Simulation summary

## BiGaTeO6 (space group P312), gap: HSE06, wavelength: 589, pitch: 265, height: 471
Meep, on r2SCAN with the gap of HSE06 results
efficiency η of a metalens zone (λ = 589 nm): 66.3 %